Calculated properties

1. Sc3GaN4 (P4/mmm, #123): PET-OMat-S (machine-learned potential) G_VRH 135.3 GPa, Hill-averaged Young's modulus 327.9 GPa, c11 386.7 GPa, c12 57.03 GPa, c13 121.9 GPa, c33 334.0 GPa